First-principles data

Q: What does transition-state theory on rev-vdW-DF2//r2SCAN+rVV10 give for the reaction Hf(NMe2)4 → HfC8H24N4(H)* (in which the surface's O-H bond parts, with what it took from the surface in brackets; Hf(NMe2)4 = tetrakis(dimethylamido)hafnium) at a full inhibitor layer of 1,2-ethanedithiol (bound by ethanedithiol + OH* → C2H5S2* + H2O; 3.3 per nm²), less one molecule per cell, on amorphous HfO2 with 6.7×10¹⁴ OH/cm² (cell footprint 1.19 nm², gas pressure set to 10 Pa) (remark: not checked against measurements; from a constrained structure, not a true saddle; one patch of a glass that a learned potential made; the product can fall back, so it assumes a further step that takes 1 s; with estimated vibrations)?
A: The log10(r_net / s⁻¹) per site at 150 °C, competing reactions neglected is -3.8, the log10(r_net / s⁻¹) per site at 250 °C, competing reactions neglected is -7.1 and the log10(r_net / s⁻¹) per site at 350 °C, competing reactions neglected is -9.3.